the gas-phase dissociative electron attachment e⁻ + WF(OH) → WF + OH⁻ by r2SCAN-D4//ωB97X-D3(BJ) (remark: not checked against measurements; a ground state's spin is unsure) => thermochemical threshold energy at 0 K 3.34 eV
a-Ta2O5 slab with 4.7 surface OH per nm², reaction O-H* + MoO2Br2 → O-MoO2Br* + HBr, lateral cell area: 1.27 nm² by rev-vdW-DF2//r2SCAN+rVV10 (remark: r2SCAN+rVV10 missed its lab check on barriers; a lower path may exist; includes a surface proton's move; one patch of a glass that a learned potential made; the slab has a lower form) => activation barrier (from the adsorbed state) 0.59 eV
SiF2CH3* dissociation to SiFCH3* + F* on the NiSi(111) surface exposing both Ni and Si by optB88-vdW//rev-vdW-DF2 (remark: not checked against measurements) => reaction energy (each species adsorbed separately) -0.26 eV
zinc-blende InP, point defect Li_{i}, q = +1 by HSE => on-site force constant of Li (in any direction) 2.6 eV/Å²
bare, unpassivated (0001) surface of the α polymorph of Al2O3, surface O atom (bonded to 3 Al, and to Al of the adsorbate; level with the adsorbate-free surface's top heavy atom; one of 3 alike) beside reacted AlMe3 (split into CH3Al (on O) and 2 × CH3 (on Al)), adsorbate coverage of 0.73 per nm² by HSE06 ΔSCF on r2SCAN+rVV10 geometries (remark: its lab check passed, but had no case like this; other products may be lower) => core-level O 1s binding energy (from the vacuum level of the adsorbate-free surface, calibrated to one measured line) 536.01 eV, core-level O 1s binding-energy shift (relative to the substrate's own line) 0.77 eV
the reactant complex of the gas-phase oxidative addition Ni(CO)3 + Si2H6 → Ni(SiH3)2(CO)3, singlet by r2SCAN-D4//ωB97X-D3(BJ) (remark: not checked against measurements) => enthalpy at 298 K relative to the separated reactants -54.3 kJ/mol
MeSH adsorbed on amorphous SiO2 with 4.1 Si-CH3 per nm², non-dissociative adsorption, θ = 0.69 nm⁻² by RPBE-D3//r2SCAN+rVV10 (remark: not checked against measurements; one small patch, and a learned potential made the glass) => adsorption energy (negative if bound) -0.45 eV
a-In–Ga–Zn–O with cation ratio In:Ga:Zn = 2:2:1, O atom (bonded to 1 In and 2 Zn; 3.98 Å from the defect) at interstitial H (charge -1; as H on metal; nearest metals Zn at 1.6 Å, In at 2.0 Å, In at 3.3 Å, Ga at 3.4 Å and In at 3.6 Å) by HSE06 on r2SCAN geometries (remark: such values missed their lab check; a learned potential made the glass; usually not the lowest form at this charge; includes a lasting rearrangement of the glass) => quadrupole coupling C_Q of ¹⁷O 5.00 MHz
H-terminated Si(001)-(2×1), reaction AsH3(g) + H* → AsH2* + H2(g) (exchange with a surface group; the two bonds swap partners) at a surface Ge atom next to Si, 2.36 nm² slab cell by ωB97M-V//r2SCAN+rVV10 (remark: not checked against measurements) => activation barrier (from the adsorbed state) 2.36 eV, transition-state energy (relative to the separated reactants) 2.12 eV, reverse barrier (from the adsorbed products) 2.60 eV, overall barrier (largest rise from any state to a later one, desorption included) 2.36 eV
bixbyite In2O3, point defect Si_{In}, charge +1, S6 symmetry, local vibrational mode: the highest of 3 found about its light atoms, mostly of atoms other than the defect's Si by HSE06 at r2SCAN's lattice (remark: its lab check passed, but had no case like this; further local modes may be missing) => harmonic wavenumber 667 cm-1
the gas-phase protolysis TiF4 + CH3OH → Ti(CH3O)F3 + HF by ωB97M-V//ωB97X-D3(BJ) => Eckart tunneling factor at the highest transition state (100 °C) 1.2, Eckart tunneling factor at the highest transition state (200 °C) 1.1, Eckart tunneling factor at the highest transition state (300 °C) 1.1, Eckart tunneling factor at the highest transition state (400 °C) 1.1
amorphous hydrogenated silicon carbonitride (a-SiCN:H) containing 39 at.% hydrogen (Si36N22C28H54 model), reaction Si-H + HCl → Si-Cl + H2 of one molecule with one Si-H bond, at one 1.5 Å bond picked for a low product, with the attacked Si bonded to 1 H, 1 N and 2 C, and the leaving H to 1 Si by rev-vdW-DF2 on r2SCAN+rVV10 geometries (remark: the same calculation in r2SCAN+rVV10 missed its lab check on reaction energies; the glass is a bond-switching model) => reaction energy (from the free gas and the empty glass, with the by-product removed to the gas, negative if favourable) -1.19 eV
Si-Si bond-breaking attack of HF2⁻(aq) on the SiH2(OH)-SiF3 cluster model of silicon, 3 extra explicit H2O, [etchant] = 1 M, associative pathway by r2SCAN-D4/SMD//B3LYP-D4 (remark: this method missed its lab check) => Gibbs energy of the third intermediate relative to the separated reactants (with the bond broken and a new group on the center, 25 °C) 8.3 kJ/mol, Gibbs energy of the product complex relative to the separated reactants (25 °C) -113.4 kJ/mol
ZrCp2Me2 adsorbed on bare Cu(111), coverage 1.14 per nm², intact by r2SCAN+rVV10 => deformation energy of the surface 0.03 eV, deformation energy of the adsorbate 0.13 eV, interaction energy of the deformed adsorbate and surface -1.05 eV, nonlocal dispersion term of the adsorption energy -0.65 eV
amorphous InGaZnO4, O atom (bonded to 1 In, 1 Ga and 2 Zn; 3.34 Å from the defect) at an O vacancy (charge +2; the missing O was bonded to 1 Ga and 2 Zn; nearest metals Zn at 2.3 Å, Zn at 3.0 Å, Ga at 3.4 Å, Zn at 3.5 Å and Ga at 3.6 Å) by HSE06 on r2SCAN geometries (remark: such values missed their lab check; a learned potential made the glass; includes a lasting rearrangement of the glass) => quadrupole coupling C_Q of ¹⁷O -2.57 MHz
interstitial Cl in non-crystalline In-Zn oxide of metal ratio In:Zn = 5:1, three-coordinate chloride site when q = -1, r(In–Cl) = 2.57, 2.68 and 2.95 Å, EC − EF = 0, ½Cl2 reference state by HSE (remark: a learned potential made the glass; not checked against measurements; one site in one model) => formation energy (charge -1) 0.17 eV
a-In-Ga-Zn-O (In:Ga:Zn = 2:3:1) containing an O_i defect, incorporated as peroxide when the defect charge is 0, one O forming bonds of 2.10 and 2.13 Å to In, the other of 1.91 Å to Ga and 2.33 Å to In, Fermi level at the CB minimum, chemical potential set by ½O2 by DD-PBE0 (remark: a learned potential made the glass; not checked against measurements, and a related check on crystals missed; a single hole may be bound too weakly; one site in one model; a lower form of another sort isn't counted) => formation energy (charge -1) 0.10 eV
an O vacancy near the interface of amorphous Y2O3 on amorphous SiO2, 0.7 Å into the amorphous Y2O3 from interface 1, total charge +1, reaction: H in the O vacancy → the vacancy + H on a nearby anion by r²SCAN (remark: one path at one site in one model; the products have a lower arrangement; only H's modes are counted; not checked against measurements) => zero-point correction to the forward barrier (with hydrogen) -0.067 eV, zero-point correction to the forward barrier (with deuterium) -0.048 eV, zero-point correction to the reverse barrier (with hydrogen) -0.149 eV, zero-point correction to the reverse barrier (with deuterium) -0.105 eV, zero-point correction to the reaction energy (with hydrogen) 0.082 eV, zero-point correction to the reaction energy (with deuterium) 0.058 eV
orthorhombic CuS2 (Pnnm), (100)-oriented single crystal, current in the (100) plane at 90° to [001], completely diffuse boundary scattering at the surfaces by r2SCAN + a Boltzmann size-effect model (remark: not checked against measurements; its bulk resistivity comes from a calculation that missed its lab check) => thin-film resistivity at 295 K (5 nm thick) 39.2 μΩ cm, thin-film resistivity at 295 K (10 nm thick) 32.8 μΩ cm, thin-film resistivity at 295 K (20 nm thick) 29.3 μΩ cm
p(2×2) asymmetric-dimer reconstruction of clean Si(100), F atom (bonded to S; one of 4 alike) of intact adsorbed SF4, adsorbate coverage of 0.85 per nm² by r2SCAN+rVV10 (remark: at best metastable, as a reacted form is lower) => bond length F-S 1.68 Å, height above the adsorbate-free surface's top heavy atom 1.6 Å
gaseous NiMe, name: methylnickel by binary-encounter-Bethe (BEB) theory on Hartree-Fock orbitals with an ωB97M-V threshold (remark: not checked against measurements; Hartree-Fock's electronic state may differ from DFT's) => electron-impact ionization rate coefficient (Maxwellian electrons, kT = 2 eV) 3.9e-16 m³/s, electron-impact ionization rate coefficient (Maxwellian electrons, kT = 3 eV) 2.3e-15 m³/s, electron-impact ionization rate coefficient (Maxwellian electrons, kT = 5 eV) 1.2e-14 m³/s, electron-impact ionization rate coefficient (Maxwellian electrons, kT = 10 eV) 5e-14 m³/s
HF/chlorinated rutile-TiO2(110) (Cl_t 2.6 nm⁻², Cl_br 2.6 nm⁻²), non-dissociative adsorption, θ = 0.87 nm⁻² by ωB97M-V//r2SCAN+rVV10 (remark: not checked against measurements; depends on the slab's thickness) => adsorption energy (negative if bound) -0.88 eV
a-In–Ga–Zn–O with cation ratio In:Ga:Zn = 3:1:2, Zn atom (neighbours O at 1.93, 1.98 and 2.01 Å; H at 1.68 Å; nearest metal In at 2.98 Å; 1.68 Å from the defect) at interstitial H (charge -1; as H on metal; nearest metals Zn at 1.7 Å, In at 1.9 Å, Ga at 2.4 Å, Zn at 3.2 Å and In at 3.3 Å) by HSE06 on r2SCAN geometries (remark: such values missed their lab check; a learned potential made the glass; usually not the lowest form at this charge; the sign means little, as η is near 1) => quadrupole coupling C_Q of ⁶⁷Zn -15.4 MHz, field-gradient asymmetry η 0.89
the gas-phase reaction Zr(MeCp)(OiPr)3 → Zr(MeCp)(OH)(OiPr)2 + propene by transition-state theory on ωB97M(2)//PBE0-D3(BJ) (remark: not checked against measurements) => log10 of the high-pressure rate constant in s⁻¹ (200 °C) -15.6, log10 of the high-pressure rate constant in s⁻¹ (300 °C) -10.5, log10 of the high-pressure rate constant in s⁻¹ (400 °C) -6.9
cubic RuAl (Pm-3m), interstitial sulfur diffusion by RPBE + harmonic transition-state theory on rescaled r2SCAN geometries and vibrations (remark: not checked against measurements; most of the impurity would be trapped at vacancies, so a measured diffusivity would be lower) => log10 of the diffusivity in m²/s (100 °C) -20.9, log10 of the diffusivity in m²/s (400 °C) -14.2, log10 of the diffusivity in m²/s (800 °C) -11.1, activation energy of diffusion (Arrhenius slope at 400 °C) 1.11 eV, log10 of the diffusion prefactor D0 in m²/s (400 °C) -5.8
a single Mo adatom on two layers of pseudomorphic Ru on Ir(111) by r2SCAN+rVV10 (remark: the program warned about an electronic state; the added element's arrangement is assumed) => distance to the nearest Ru atom (at the easiest hop's saddle) 2.26 Å, height above the clean surface's outermost atom (at the easiest hop's saddle) 1.67 Å, Bader charge (at the easiest hop's saddle) 0.49 e, magnitude of its Hirshfeld spin moment (at the easiest hop's saddle) 0.00 μB
polar orthorhombic HfO2 (No. 29) with Y on 6.25% of cation sites, filling adjacent cation planes perpendicular to the b axis one after another, and compensating vacancies on 1.56% of O sites, homogeneous switching via polar/spacer layer exchange, stress-free Hf30Y2O63 cell by r²SCAN (remark: not checked against measurements) => energy of the reversed state relative to the start, with the dopants left in place 8.0 meV per formula unit, spontaneous polarization (half the charge switched along c) 47.8 μC/cm²
free-standing graphene sheet with a six-atom vacancy (one ring), O substituted at its 6 edge sites and one CO molecule on top by transition-state theory on rev-vdW-DF2 on r2SCAN+rVV10 geometries (remark: not checked against measurements; rough, by a factor of ten or more; no tunnelling) => log10 of the rate of crossing the barrier through the sheet in s⁻¹ (per opening, from the gas at 1 bar, 25 °C) 2.7, log10 of the rate of crossing the barrier through the sheet in s⁻¹ (per opening, from the gas at 1 bar, 400 °C) 4.3
Al(111) with 0.9×10¹⁴ H/cm² on its terrace, etch step *Al + *H → AlH(g) (the Al is an adatom, and takes H from the terrace), lateral cell area of 1.10 nm² by r2SCAN+rVV10 => zero-point correction to the reaction energy (to the separated products) -0.06 eV
H-covered 4H-SiC(000-1) with bilayer steps, reaction CH3(g) + H* → CH4(g) (abstraction by a radical) at a surface Si atom at a step's edge, 2.62 nm² cell by rev-vdW-DF2//r2SCAN+rVV10 (remark: not checked against measurements) => adsorption energy before reaction (negative if bound) -0.13 eV, reaction energy (from the separated reactants to the separated products) -0.92 eV, reaction energy (from the separated reactants to the adsorbed products, before desorption) -1.07 eV, desorption energy of the gaseous product 0.15 eV
gas-phase reaction Si(iPr)F3 → SiF3 + iPr by a collision-limit estimate on r2SCAN-D4//PBE0-D3(BJ) (remark: not checked against measurements) => log10 of an upper bound on the high-pressure rate constant in s⁻¹ (200 °C) -19.5, log10 of an upper bound on the high-pressure rate constant in s⁻¹ (300 °C) -12.7, log10 of an upper bound on the high-pressure rate constant in s⁻¹ (400 °C) -7.9
cubic Ta (Im-3m), substitutional Ge (Ta site) at the 1/2⟨111⟩ dislocation of edge character, dislocation with b = 1/2⟨111⟩ lying along ⟨112⟩ in the (110) slip plane, defect–image distance 8.0 Å along the line by r2SCAN on PBEsol geometries (remark: this method missed its lab check) => binding energy to the dislocation (positive if they attract) 0.82 eV